DFT results

We ran r²SCAN on NdYBI$_8$ [C2] (remark: 4f moments left out) and found that its magnetization M is 0.00 μB/atom.
We ran r²SCAN on Sc$_4$Pt$_{12}$B [Im$\bar{3}$m] and found that its heat of formation is -1.11 eV atom⁻¹.
When BaCuTeF [P2$_1$/m] is calculated with r²SCAN, the mean atomic volume is 23.0 A^3/atom.
When the (103) facet of Cd$_{14}$GeTe$_{16}$ [P$\bar{4}$2m] is calculated with r²SCAN+rVV10, the surface energy σ is 0.42 J/m².